{"formula": "Ba₂Cr₂O₁₃Ti₄", "sg": "C2/m, No. 12", "xc": "r2SCAN+U", "Pugh's ductility index (B/G)": 1.89, "longitudinal elastic wave velocity (vl) [km s⁻¹]": 7.04, "sound velocity vT (shear mode) [km s⁻¹]": 3.92, "vm [km s⁻¹]": 4.36, "characteristic Debye temperature Θ [K]": 559, "lower limit of lattice thermal conductivity [W/mK]": 1.5}
{"formula": "Pd2SeS", "sg": "P-4m2", "xc": "r²SCAN", "Pugh's ductility index (B/G)": 5.82, "longitudinal elastic wave velocity (vl) [km s⁻¹]": 4.29, "sound velocity vT (shear mode) [km s⁻¹]": 1.60, "vm [km s⁻¹]": 1.82, "characteristic Debye temperature Θ [K]": 199, "lower limit of lattice thermal conductivity [W/mK]": 0.56}
{"formula": "Ga₂YZn₄", "sg": "Cmmm, No. 65", "xc": "r²SCAN", "remark": "metallic, and in good metals electrons carry most of the heat", "Pugh's ductility index (B/G)": 1.87, "longitudinal elastic wave velocity (vl) [km s⁻¹]": 4.63, "sound velocity vT (shear mode) [km s⁻¹]": 2.58, "vm [km s⁻¹]": 2.88, "characteristic Debye temperature Θ [K]": 334, "lower limit of lattice thermal conductivity [W/mK]": 0.83}
{"formula": "Ga₂Ir₃Ti₂", "sg": "R3̄m, No. 166", "xc": "r²SCAN", "remark": "metallic, and in good metals electrons carry most of the heat", "Pugh's ductility index (B/G)": 3.41, "longitudinal elastic wave velocity (vl) [km s⁻¹]": 4.76, "sound velocity vT (shear mode) [km s⁻¹]": 2.19, "vm [km s⁻¹]": 2.46, "characteristic Debye temperature Θ [K]": 293, "lower limit of lattice thermal conductivity [W/mK]": 0.81}
{"formula": "Ag3MgF6", "sg": "P21/c", "xc": "r²SCAN", "Pugh's ductility index (B/G)": 4.37, "longitudinal elastic wave velocity (vl) [km s⁻¹]": 4.08, "sound velocity vT (shear mode) [km s⁻¹]": 1.71, "vm [km s⁻¹]": 1.93, "characteristic Debye temperature Θ [K]": 243, "lower limit of lattice thermal conductivity [W/mK]": 0.74}
{"formula": "Ag₅Al₃La₂", "sg": "P4̄m2, No. 115", "xc": "r²SCAN", "remark": "metallic, and in good metals electrons carry most of the heat", "Pugh's ductility index (B/G)": 3.64, "longitudinal elastic wave velocity (vl) [km s⁻¹]": 3.88, "sound velocity vT (shear mode) [km s⁻¹]": 1.74, "vm [km s⁻¹]": 1.96, "characteristic Debye temperature Θ [K]": 209, "lower limit of lattice thermal conductivity [W/mK]": 0.52}
{"formula": "β-B₄O₇Sn", "xc": "r²SCAN", "Pugh's ductility index (B/G)": 1.16, "longitudinal elastic wave velocity (vl) [km s⁻¹]": 8.41, "sound velocity vT (shear mode) [km s⁻¹]": 5.32, "vm [km s⁻¹]": 5.86, "characteristic Debye temperature Θ [K]": 853, "lower limit of lattice thermal conductivity [W/mK]": 2.5}
{"formula": "LaMg₂Ni₉", "sg": "R3̄m, No. 166", "xc": "r²SCAN", "remark": "metallic, and in good metals electrons carry most of the heat", "Pugh's ductility index (B/G)": 2.16, "longitudinal elastic wave velocity (vl) [km s⁻¹]": 5.53, "sound velocity vT (shear mode) [km s⁻¹]": 2.96, "vm [km s⁻¹]": 3.31, "characteristic Debye temperature Θ [K]": 415, "lower limit of lattice thermal conductivity [W/mK]": 1.1}